First-principles data

When NaAlTe2 (C2) is calculated with r2SCAN meta-GGA, the avg. NN distance at the Te site (2 neighbors) is 2.632 Å.